α-PbO2-type TiO2 with 1 Mg and 2 Ta both substituting for Ti per 8 formula units, most favorable arrangement found, P1 symmetry, no external stress by r2SCAN+rVV10 (remark: not checked against measurements; the α-PbO2-type cell's phonons weren't tested) => mean bond length of Ta 1.968 Å, effective coordination number of Ta 5.6, mean bond length of Ti 1.940 Å, effective coordination number of Ti 5.5, mean bond length of Mg 2.055 Å, effective coordination number of Mg 5.9
anatase TiO2 co-doped with 4 Mg and 8 Ta on Ti sites per 12 formula units, lowest-energy configuration found, relaxed to zero stress, space group P-1 by r2SCAN+rVV10 (remark: not checked against measurements) => mean bond length of Ta 1.969 Å, effective coordination number of Ta 5.7, mean bond length of Mg 2.063 Å, effective coordination number of Mg 5.8
perovskite (SrTiO3)_4 cell with Y occupying 1 and Ta occupying 1 of the Ti positions, most favorable arrangement found, P1 symmetry, no external stress by r2SCAN+rVV10 (remark: not checked against measurements) => mean bond length of Ta 1.982 Å, shortest bond of Ta 1.952 Å, effective coordination number of Ta 5.9, largest displacement of Ta from its ideal site 0.07 Å, largest displacement of O from its ideal site 0.58 Å
Ruddlesden-Popper Sr2TiO4 with 2 Sr replaced by K and 2 Ti replaced by Ta per 4 formula units, lowest-energy configuration found, relaxed to zero stress, space group P4mm by r2SCAN+rVV10 (remark: not checked against measurements) => mean bond length of Ta 1.967 Å, shortest bond of Ta 1.894 Å, effective coordination number of Ta 5.8, largest displacement of Ta from its ideal site 0.06 Å, largest displacement of O from its ideal site 0.10 Å
perovskite (CaTiO3)_8 cell with Al occupying 1 and Ta occupying 1 of the Ti positions, lowest-energy configuration found, relaxed to zero stress, space group P-1 by r2SCAN+rVV10 (remark: not checked against measurements) => mean bond length of Ta 1.974 Å, shortest bond of Ta 1.973 Å, effective coordination number of Ta 6, largest displacement of Ta from its ideal site 0.00 Å, largest displacement of O from its ideal site 0.53 Å
anatase TiO2 co-doped with 1 Be and 2 Ta on Ti sites per 8 formula units, most favorable arrangement found, P1 symmetry, no external stress by r2SCAN+rVV10 (remark: not checked against measurements) => mean bond length of Ta 1.966 Å, effective coordination number of Ta 5.8, mean bond length of Ti 1.946 Å, effective coordination number of Ti 5.9, mean bond length of Be 1.580 Å, effective coordination number of Be 3
anatase TiO2 co-doped with 3 Ga and 3 Ta on Ti sites per 8 formula units, single SQS, zero stress, space group P1 by r2SCAN+rVV10 (remark: not checked against measurements) => mean bond length of Ta 1.964 Å, effective coordination number of Ta 5.7, mean bond length of Ti 1.935 Å, effective coordination number of Ti 5.6, mean bond length of Ga 1.892 Å, effective coordination number of Ga 4.4